Zn3Zr4Hf [P4/mmm], Ti(Zr) (next to 4 Hf, 4 Zn and 4 Zr), sublattice concentration 1/16 by N12 → density of states within about 0.4 eV of the Fermi level 0.853 states/eV per atom
(11-20)-oriented AgYOSe surface [R-3m], 9.9 Å thick by HSE06 → surface energy 0.48 J/m2
In2Pd8La [P-1], Ni(Pd) (site 4 of 4), sublattice concentration 1/24 by HSE06 → density of states within about 0.4 eV of the Fermi level 0.309 states/eV per atom
Mg3VO4 [Pm-3m] by PBEsol+DMFT → largest lasting moment of a d shell in the paramagnet 2.913 μB, largest instantaneous moment of a d shell 2.990 μB
(100)-oriented FeLuO3 orthoferrite surface, 11.0 Å thick by HSE06 → surface energy 1.24 J/m2
(001)-oriented Rh4Ir5 surface [I4/mmm], 5.7 Å thick by vdW-DF (remark: doubtful: it includes the strain energy of another functional's geometry) → surface energy 2.56 J/m2
Hf3La2O9 [I23] by HSE06 → lattice constant a 9.432 Å
Zn3Sc4Si [R-3m] by PET-OMat-S (machine-learned potential) → formation energy -0.46 eV/atom
ZrRuSb [F-43m] by r2SCAN → density of states within about 0.4 eV of the Fermi level 1.076 states/eV per atom
(100)-oriented InZnAg2 surface [I4/mmm], 4.1 Å thick by r2SCAN (remark: doubtful) → work function 3.96 eV
Ga2Mg5Ca [Immm], Si(Ga), sublattice concentration 1/6 by r2SCAN (remark: doubtful: the k-mesh, or the interpolation on it, may be too coarse) → lattice constant a 4.311 Å, lattice constant b 8.235 Å, lattice constant c 10.30 Å
YIn3N4 [Pm-3m] by r2SCAN → density of states within about 0.4 eV of the Fermi level 0.124 states/eV per atom